First-principles data

Calculations on Nb6AlIn2C3 [Cm, #8] with LDA (remark: doubtful: it includes the strain energy of another functional's geometry) yield a mixing enthalpy with respect to R3m Nb2InC and R3m Nb2AlC of 7.532 meV per atom.